Simulation summary

With r2SCAN+rVV10, we obtain for PtNi3 (Pm-3m, no. 221) (at the lattice parameters of MnNi3) (remark: doubtful) a magnetization M of 0.65 μB per atom. As measured, unstrained PtNi3 (Cu3Au type (L1_2), ordered, Pm-3m) has a saturation moment per atom of 0.38 μB (annealed, ordered; extrapolated to 0 K).
With PBE+U, we obtain for Pb2HfMnO6 (P4mm, no. 99) a magnetization M of 0.30 μB per atom.
With PBE+D3(BJ), we obtain for WVS2Se2 (P-6m2, no. 187) a magnetization M of 0.14 μB per atom.
With WC, we obtain for Ni a magnetization M of 0.60 μB per atom. Experiment gives it a saturation moment per atom of 0.606 μB (extrapolated to 0 K).
Calculations on Eu2Au2Cd (P4/mbm) with PBE+U yield a magnetization M of 2.88 μB per atom.
Calculations on CuMnP (P4/nmm, no. 129) (uniaxial strain ε = -2.4% along [100]) with DFT (PBE) yield a magnetization M of 0.00 μB per atom.
With DFT (PBE), we obtain for CdCoTe2 (P-4m2, no. 115) (at the lattice parameters of CdMnTe2) a magnetization M of 0.00 μB per atom.
With r2SCAN meta-GGA, we obtain for Ba2SrCr6O15 (C2) a magnetization M of 0.50 μB per atom.
With DFT (PBEsol), we obtain for CuSnO3 (R32, no. 155) (at 5 GPa) a magnetization M of 0.20 μB per atom.
With DFT (PBEsol), we obtain for Li12Mn4SO11 (Amm2) (+3% biaxial strain in the (010) plane, other dimensions held) (remark: not the ground state) a magnetization M of 0.56 μB per atom.
With DFT (PBEsol), we obtain for MnGe3Se3Te (P4/mmm) (remark: not the ground state) a magnetization M of 0.62 μB per atom.
With r2SCAN meta-GGA, we obtain for Ni4N (Pm-3m) (+1% biaxial strain in the (110) plane, other dimensions held) a magnetization M of 0.40 μB per atom.